- As2 P1 Sn3 (No. 12): r2SCAN+rVV10 mean interatomic distance between phosphorus and its 3 nearest neighbouring atoms 2.558 Å, mean interatomic distance between arsenic and its 3 nearest neighbouring atoms 2.650 Å
- Rb2AsPS4 (P1): hybrid DFT (HSE06) mean interatomic distance between phosphorus and its 3 nearest neighbouring atoms 2.128 Å
- Cs2K2Cd4AsP3 (Cm): DFT (r2SCAN) mean interatomic distance between phosphorus and its 3 nearest neighbouring atoms 2.557 Å, mean interatomic distance between arsenic and its 3 nearest neighbouring atoms 2.610 Å
- Be4 K1 Li2 Na1 P3 Sb1 (No. 8): DFT (PBEsol) mean interatomic distance between phosphorus and its 3 nearest neighbouring atoms 2.197 Å, mean interatomic distance between antimony and its 3 nearest neighbouring atoms 2.397 Å
- Fe1 P1 Te1 (No. 14): hybrid DFT (HSE06) mean interatomic distance between phosphorus and its 3 nearest neighbouring atoms 2.224 Å
- diphosphorus trisulfide (No. 14): r2SCAN+D3(BJ) mean interatomic distance between phosphorus and its 3 nearest neighbouring atoms 2.136 Å
- P1 S2 Sb2 (No. 12): r2SCAN+D3(BJ) mean interatomic distance between phosphorus and its 3 nearest neighbouring atoms 2.466 Å
- RbPS2 (Cc): hybrid DFT (HSE06) mean interatomic distance between phosphorus and its 3 nearest neighbouring atoms 2.139 Å